Calculated properties

Zr$_4$NiCu (Cmmm, no. 65)
functional: r2SCAN
min. optical phonon freq. at Γ (imag. as negative): 60.18 cm-1

LaPtSbO6 (P312), -1.6% biaxial strain in the (0001) plane
functional: HSE06
computed minimum direct energy gap: 4.397 eV

NbAl (P2$_1$/m, no. 11)
functional: LDA
density of electronic states g(E) within roughly 0.2 eV on either side of the Fermi level: 0.578 states/eV per atom
mean Fermi velocity ⟨v$_F$⟩: 3.905 10⁵ m/s

RbBeBr2Cl (Cmc21)
functional: PBEsol
remark: doubtful
hole effective mass (harmonic mean over directions): 1.351 m0

RbLiCdS2 (I-4m2)
functional: rMS-RPBEl
volume: 26.3 Å³ per atom

SrAuAs (P6$_3$/mmc, no. 194), cell parameters taken from SrAgAs
functional: LDA
computed bandgap: 0.00 eV

InGa$_3$Al$_2$Sb$_6$ (Pmm2, no. 25)
functional: LDA
computed bandgap: 0.22 eV

Hf$_2$IrNi$_3$ (R$\bar{3}$m, no. 166)
functional: r2SCAN
E$_{form}$: -0.60 eV per atom

TiRuV$_2$N$_4$ (P3m1, no. 156)
functional: PET-OMat-S (machine-learned potential)
remark: without LO-TO splitting
highest phonon wavenumber at q = 0 (without LO–TO splitting): 629 cm-1

Hf$_3$Pt$_3$Ge$_2$C (I$\bar{4}$m2, no. 119)
functional: PET-OMAD-S (machine-learned potential)
E$_{form}$: -0.45 eV per atom

Ba$_2$CaNbO$_6$ (C2/m, no. 12)
functional: HISS
volume: 15.2 Å³ per atom

CuGaSnTe$_4$ (I$\bar{4}$, no. 82)
functional: r2SCAN
average electron effective mass: 0.40 m0

CdZn3Te4 (Amm2)
functional: Stillinger-Weber (force field)
volume: 29.7 Å³ per atom

CdBeSSe (Pmn2$_1$, no. 31)
functional: PBEsol
volume: 20.4 Å³ per atom

InGa$_3$P$_3$Sb (P3m1, no. 156)
functional: PBE0
computed bandgap: 0.94 eV

Sc2HfO5 (Cmcm)
functional: PBEsol
E$_{form}$: -3.60 eV per atom